Simulation summary

According to r2SCAN meta-GGA, VRh2Ir [Ama2] has a dimensionless electron–phonon coupling λ_el-ph of 0.281 and a mean free path l_e of conduction electrons at room temperature of 10.23 nm.
At the DFT (PBEsol) level, ordered Ti0.2Zr0.8 [I4/m] shows a lowest ω_opt(Γ) (< 0 if imaginary) of 89.72 cm-1, a 300 K lattice-scattering resistivity in the basal plane of 55.26 uOhm cm, a phonon-limited resistivity along the c axis at room temperature of 57.95 uOhm cm, a dimensionless electron–phonon coupling λ_el-ph of 1.125 and a mean free path l_e of conduction electrons at room temperature of 1.545 nm.
At the DFT (PBEsol) level, BeCdHgS3 [Cm] (remark: doubtful) shows a mean electronic dielectric constant ε_∞ of 7.130, a lattice thermal conductivity at room temperature, averaged over x, y and z of 3.163 W/(m·K), a direction-averaged lattice contribution to the thermal conductivity at room temperature with every element isotopically pure of 3.189 W/(m·K) and a n_avg (long-wavelength limit, mean over directions) of 2.670.
According to HISS, NaCaLaCl6 [P3] has a CBM effective mass of 1.19 m0.
According to HSE06 hybrid DFT, Y2CN2O2 [P-3m1] has a calculated E_g^dir of 5.227 eV.
According to DFT (PBEsol), B2NP [I-42d] (-1% axial strain in the [100] direction) has a calculated band gap E_g of 2.19 eV.
According to PET-OMat-S (machine-learned potential), diyttrium triselenide (Y2Se3) [C2/c] has a mean atomic volume of 29.1 A^3/atom.
At the HSE06+D3(BJ) level, CuC2NH2Br [P-1] (-2.4% biaxial strain in the (010) plane) shows a calculated E_g^dir of 2.472 eV.
At the DFT (PBEsol) level, MgY2O4 [Cmcm] shows an enthalpy of formation of -3.16 eV atom⁻¹.
According to HISS, Nb3Hg [Pm-3n] has a mean density of states in a window of roughly ±0.2 eV centred on E_F of 1.235 states/eV per atom.
According to DFT (PBEsol), CaSnS3 [Pnma] (remark: doubtful) has a mean electronic dielectric constant ε_∞ of 9.752 and a n_avg (long-wavelength limit, mean over directions) of 3.123.
According to HSE06 hybrid DFT, Y2N [R-3m] has a lowest ω_opt(Γ) (< 0 if imaginary) of 36.83 cm-1.